Calculated properties

With rigid-ion Morse (force field), we obtain for ilmenite-type ZnSnO3 (space group R-3) (+0.5% biaxial strain in the (0001) plane) (remark: without LO-TO splitting) an ω_max(Γ) of 750 cm^-1.